DFT results

OFR2 predicts that Pd4SnSb [P4mm] has a N(E) within ~0.2 eV of EF of 0.469 states/eV per atom.
r2SCAN predicts that TaW4Ru4 [I4/mmm] has a N(E) within ~0.2 eV of EF of 0.884 states/eV per atom, a modulus of rigidity (Hill average) of 109.1 GPa, a modulus of elasticity (Hill average) of 290.7 GPa, a c11 of 409.5 GPa, a c12 of 223.3 GPa and a c13 of 222.2 GPa.
TM gives CaTiPt6 [P4/mmm] a N(E) within ~0.2 eV of EF of 0.725 states/eV per atom.
HSE06 gives Mg4Au3Pb [R-3m] a N(E) within ~0.2 eV of EF of 0.271 states/eV per atom.
BEEF-vdW predicts that EuNiGe3 [I4mm] has a N(E) within ~0.2 eV of EF of 0.499 states/eV per atom, a spin polarization near EF of 33.52 % and a largest local magnetic moment (spin contribution) of 6.534 Bohr magnetons.
LDA gives TaAg3 [Fm-3m] a N(E) within ~0.2 eV of EF of 0.437 states/eV per atom and a mean Fermi speed of 4.440 10⁵ m/s.
PBEsol gives Pd3CuO [Pm-3m] a N(E) within ~0.2 eV of EF of 0.553 states/eV per atom.
PBEsol predicts that LiRhSi2 [P21/m] (on the lattice of MgRhSi2) has a N(E) within ~0.2 eV of EF of 0.314 states/eV per atom.
PBEsol predicts that Al2Mo2AgCu3 [P4mm] has a N(E) within ~0.2 eV of EF of 0.423 states/eV per atom.
PBEsol gives Au3B2 [Imma] a N(E) within ~0.2 eV of EF of 0.336 states/eV per atom.
r2SCAN gives MgHg3Se3Te [Pmm2] a N(E) within ~0.2 eV of EF of 0.362 states/eV per atom.
LAK predicts that SbSe [Imm2] (-4.5% biaxial strain in the (010) plane, other dimensions held) has a N(E) within ~0.2 eV of EF of 0.102 states/eV per atom.